DFT results

| formula | symmetry | theory | nearest neighbours (Pt–F) [Å] | nearest neighbours (Mg–F) [Å] |
|---|---|---|---|---|
| MgPtF$_{6}$ | C2/m | r²SCAN+rVV10 | 1.93 | 1.95 |